Simulation summary

With DFT (PBEsol), we obtain for wurtzite BP ((11-20) plane strained biaxially by +2.25%) a total energy per atom referenced to zero strain of 14.97 meV per atom and an average in-plane stress (tensile positive) of 9.482 GPa.